Computed values

Calculations on an In atom (with a share of the trapped electrons; neighbours O at 2.09, 2.10, 2.23 and 2.37 Å; nearest metal In at 2.81 Å; 1.96 Å from the defect) at an O vacancy (charge 0; the missing O was bonded to 2 In and 1 Zn; nearest metals In at 1.7 Å, In at 2.0 Å, Zn at 2.6 Å, Ga at 3.4 Å and Ga at 3.7 Å) in a-InGaZnO₄ with r2SCAN (remark: a learned potential made the glass) yield a change in s-orbital occupation in the atomic sphere relative to the same atom in the defect-free structure of 0.07.